{"formula": "BaO3Sr2", "sg": "P-3m1", "case": "under uniaxial strain of -3% in the [0001] direction", "xc": "SevenNet-l3i5 (machine-learned potential)", "V/N [Å3/atom]": 18.8}
{"formula": "AlAs2I2V", "sg": "Cm", "xc": "LDA", "calculated band-gap energy [eV]": 0.00}
{"formula": "CdS6Zn5", "sg": "P3m1", "case": "(0001)-plane biaxial strain: +3%", "xc": "PBE", "out-of-plane strain normal to (0001) [%]": -1.772}
{"formula": "Mg4O7Zn3", "sg": "R-3m", "case": "under uniaxial strain of +0.75% in the [0001] direction", "xc": "PBEsol", "electron effective mass m* [m0]": 0.29}
{"formula": "CrN3NbZr", "sg": "P3m1", "xc": "MACE-MPA-0 (machine-learned potential)", "V/N [Å3/atom]": 10.5}
{"formula": "Ti5CN4", "sg": "Immm", "xc": "PBE", "V/N [Å3/atom]": 9.7}
{"formula": "Co2NiS2Sn2", "sg": "C2/m", "xc": "MACE-MPA-0 (machine-learned potential)", "V/N [Å3/atom]": 15.8}
{"formula": "Si", "sg": "Pm-3m", "case": "+1% biaxial strain in the (111) plane", "xc": "PBEsol", "density of states N(E) averaged over approximately EF ± 0.2 eV [states/eV per atom]": 0.437, "average vF [10⁵ m/s]": 12.96, "E_strain [meV per atom]": 1.272, "average in-plane stress (σxx + σyy)/2 (tensile > 0) [GPa]": 1.103}